* ScLiCs2I6 in P-3m1: r2SCAN+rVV10 electron effective mass in the ab plane 3.0 m₀, electron m* (∥ c) 2.6 m₀